Simulation summary

[DFT (PBEsol)] VWO4 (#113): K0 = 280 GPa
[r2SCAN+D3(BJ)] ZnLiCl3 (#36), Cu_Zn, 1-in-6 replacement: energy of substitution = 2.41 eV